compound & symmetry & case & method & remark & result \\
\hline
(110) Cu1 H2 Li1 surface & I-42d, no. 122 & 4.5 Å thick layer & GGA-PBE & - & electron affinity χ 2.54 eV \\
Al1 B3 P2 Sb2 & Cmm2, no. 35 & neutral Va_P center, 32-atom cell, chemical potentials of the pure elements & PET-OMat-S (machine-learned potential) & - & formation enthalpy 0.54 eV \\
ordered Al0.75Ga0.25N & Pm-3m, no. 221 & Ti_Ga center, on 1 of 4 sublattice sites & DFT-LDA & doubtful: it includes the strain energy of another functional's geometry & substitutional energy -2.03 eV \\
(11-20) Al2 In1 P3 surface & P3m1, no. 156 & 6.0 Å thick layer & GGA-PBE & - & IP 5.52 eV \\
Al8 Cd2 Ni1 Pt1 & P2/m, no. 10 & - & WC & - & average DOS within approximately ±0.4 eV of the Fermi level 0.322 states/eV per atom; alloy formation enthalpy from the R-3m parent compounds PtCdAl4 and NiCdAl4 2.776 meV atom⁻¹ \\
Br1 Cl1 O1 V1 & Imm2, no. 44 & 2D slab, number of layers: 1 & PBE+D3(BJ) & - & theoretical band gap 0.00 eV \\
ordered Cd0.5Hg0.5S & - & (11-20)-oriented film, thickness of about 8 Å, with substitution of the outermost S by Te & revPBE & - & theoretical Eg^dir 1.498 eV \\
(100) ordered Hf0.5Zr0.5O2 surface & I-4m2, no. 119 & 8.0 Å thick layer & GGA-PBEsol & - & IP 6.76 eV \\
Na2Li2Ta3NbO12 & R3 & - & DFT-LDA & doubtful: it includes the strain energy of another functional's geometry & alloy formation enthalpy from the R3 parent compounds NaLiTa2O6 and NaLiNb2O6 0.498 meV atom⁻¹ \\
Ge2 N4 Si1 & Pm, no. 6 & C_N center (site 3 of 8), on 1 of 16 sublattice sites & GGA-PBEsol & - & net μ_spin per cell 1 μB; largest local spin magnetic moment μ_spin 0.409 μB \\
Al5 Ni1 & P2/m, no. 10 & neutral Ni_Al center (next to 10 Al and 2 Ni), 36 atoms per supercell & r²SCAN & - & average DOS within approximately ±0.4 eV of the Fermi level 0.354 states/eV per atom \\
wurtzite BP & - & neutral P_B center, 36 atoms per supercell & GGA-PBE & - & average outward breathing displacement of the defect's nearest neighbours 0.207 Å; largest host-atom relaxation distance 0.226 Å \\
ordered Si0.75Ge0.25SSe & P1, no. 1 & - & GGA-PBEsol & doubtful: it includes the strain energy of another functional's geometry & alloy formation enthalpy from the Pc parent compounds GeSSe and SiSSe 5.576 meV atom⁻¹ \\
As1 In6 P5 & P3m1, no. 156 & Ge_P center (site 5 of 5), on 1 of 15 sublattice sites & GGA-PBE & - & substitutional energy 1.38 eV \\
9R-ZnS & R3m & neutral O interstitial, 24-atom cell, S-rich & SevenNet-0 (machine-learned potential) & - & formation enthalpy 0.21 eV \\
(010) Ag1 Cu1 S1 surface & Pnma, no. 62 & 4.0 Å thick layer & GGA-PBEsol & - & γ_surf 0.37 J m-2 \\